Computed values

crystal & system & theory & remark & result \\
\hline
the reaction Hacac* → acac* + H* on Mo(110) & Hacac: acetylacetone (enol), acac: acetylacetonate & rev-vdW-DF2 & this method missed its lab check & forward activation barrier from the adsorbed reactant 0.58 eV; transition-state energy relative to the gas-phase reactant -1.98 eV \\
bond scission in adsorbed SiF$_3$ yielding SiF$_2$* + F* on the Ni/Si termination of NiSi(010) (Miller indices for b < a < c) & - & r²SCAN+rVV10//rev-vdW-DF2 & the same calculation in rev-vdW-DF2 missed its lab check & forward activation barrier from the adsorbed reactant 0.43 eV \\
SiCl$_3$N(CH$_3$)$_2$* → SiCl$_2$N(CH$_3$)$_2$* + Cl* step on the Si-terminated PtSi(011) slab (axes b < a < c) & - & RPBE//rev-vdW-DF2 & the reactant is unbound in this method, so this means little & forward activation barrier from the adsorbed reactant 0.70 eV \\
surface reaction Si(CH$_3$)$_3$(OC(CH$_3$)(CHC(CH$_3$)(O)))(ads) → Si(CH$_3$)$_2$(OC(CH$_3$)(CHC(CH$_3$)(O)))(ads) + CH$_3$(ads) on Ru(0001) & - & optB88-vdW//rev-vdW-DF2 & the same calculation in rev-vdW-DF2 missed its lab check & forward activation barrier from the adsorbed reactant 1.02 eV; transition-state energy relative to the gas-phase reactant -1.53 eV \\
the reaction H2O* → OH* + H* on Si-terminated hexagonal MoSi2(10-11) & - & r²SCAN+rVV10//rev-vdW-DF2 & the same calculation in rev-vdW-DF2 missed its lab check & forward activation barrier from the adsorbed reactant 0.40 eV; transition-state energy relative to the gas-phase reactant -0.13 eV \\
the reaction AlClI2* → AlI2* + Cl* on Al/Ir-terminated IrAl(110) & - & r²SCAN+rVV10//rev-vdW-DF2 & the same calculation in rev-vdW-DF2 missed its lab check; further bonds break past the saddle & forward activation barrier from the adsorbed reactant 0.85 eV; transition-state energy relative to the gas-phase reactant -2.70 eV \\
Al(N(CH$_3$)$_2$)I_ads → Al(N(CH$_3$)$_2$)_ads + I_ads on Al$_3$Ti(110) (Al termination) & - & RPBE//rev-vdW-DF2 & - & forward activation barrier from the adsorbed reactant 0.95 eV \\
BN* + * → B* + N* on Al/Sc-terminated Al$_3$Sc(111), with * a surface site & - & r²SCAN+rVV10//rev-vdW-DF2 & the same calculation in rev-vdW-DF2 missed its lab check; the surface itself rearranges & forward activation barrier from the adsorbed reactant 1.47 eV \\